Computed values

With LDA, we obtain for hexagonal La$_{2}$PtPdP$_{2}$ (P-6m2) a near-Fermi-level density of states (DOS, window half-width ≈ 0.2 eV) of 0.367 states/eV per atom.

Calculations on Pt4Ta3Nb (I4/mmm) (on the lattice of Pt4NbV3) with r2SCAN yield a near-Fermi-level density of states (DOS, window half-width ≈ 0.2 eV) of 0.458 states/eV per atom.

Calculations on hexagonal La$_{2}$Pd$_{2}$GeAs (P-6m2) (at p = 4 GPa) with BEEF-vdW yield a near-Fermi-level density of states (DOS, window half-width ≈ 0.2 eV) of 0.622 states/eV per atom.

Calculations on orthorhombic Hf$_{2}$Pb (Cmcm) (constrained to the Ti$_{2}$Pb lattice) with LAK yield a near-Fermi-level density of states (DOS, window half-width ≈ 0.2 eV) of 0.646 states/eV per atom.

With SG4, we obtain for orthorhombic ZrRhNiCu (Pmmm) (+4.5% strain along the [001] axis, no transverse cell relaxation) a near-Fermi-level density of states (DOS, window half-width ≈ 0.2 eV) of 0.240 states/eV per atom, a mean Fermi speed of 3.439 10⁵ m/s, a strain-induced change in total energy of 21.00 meV per atom and a uniaxial normal stress (compression negative) of 10.68 GPa.

Calculations on orthorhombic Sc$_{2}$HfS$_{4}$ (Cmmm) with PBEsol+SOC yield a near-Fermi-level density of states (DOS, window half-width ≈ 0.2 eV) of 0.409 states/eV per atom.

With r2SCAN, we obtain for rutile-type ruthenium dioxide (under biaxial strain of +3% in the (110) plane) a near-Fermi-level density of states (DOS, window half-width ≈ 0.2 eV) of 0.522 states/eV per atom, a directionally averaged bare plasma frequency of 3.311 eV, a ⟨ρλ⟩ (orientational average) of 15.01 10⁻¹⁶ Ω m², a strain-induced change in total energy of 37.43 meV per atom and a mean in-plane stress (negative in compression) of 18.13 GPa. In the lab, unstrained RuO2 (P42/mnm) shows a plasma energy of 5.22 eV (Drude term of Drude-Lorentz fit, bulk).

With r2SCAN, we obtain for hexagonal HfCu$_{2}$Al (P6$_{3}$/mmc) (constrained to the TiCu$_{2}$Al lattice) a near-Fermi-level density of states (DOS, window half-width ≈ 0.2 eV) of 0.268 states/eV per atom.

Calculations on ScNi4Cu (F-43m) (at 4 GPa) with r2SCAN+rVV10 yield a near-Fermi-level density of states (DOS, window half-width ≈ 0.2 eV) of 0.971 states/eV per atom.

With rMS-RPBEl, we obtain for cubic TiRh$_{3}$ (Pm-3m) (+3% strain along the [001] axis, no transverse cell relaxation) a near-Fermi-level density of states (DOS, window half-width ≈ 0.2 eV) of 0.893 states/eV per atom, a mean Fermi speed of 4.033 10⁵ m/s, a strain-induced change in total energy of 13.11 meV per atom and a uniaxial normal stress (compression negative) of 10.58 GPa.

Calculations on tetragonal Ta$_{2}$VMo$_{3}$ (P4/mmm) (constrained to the Ta$_{2}$NbMo$_{3}$ lattice) with r2SCAN yield a near-Fermi-level density of states (DOS, window half-width ≈ 0.2 eV) of 0.800 states/eV per atom, a directionally averaged bare plasma frequency of 7.231 eV, a free-carrier plasma energy in the ab plane of 7.450 eV, a bare c-axis plasma frequency ω$_{p}$,c of 6.771 eV, a ⟨ρλ⟩ (orientational average) of 7.223 10⁻¹⁶ Ω m² and a resistivity–mean free path product in the basal plane of 6.839 10⁻¹⁶ Ω m².

With BEEF-vdW, we obtain for orthorhombic TaRh (Cmcm) a near-Fermi-level density of states (DOS, window half-width ≈ 0.2 eV) of 0.779 states/eV per atom and a mean Fermi speed of 3.647 10⁵ m/s.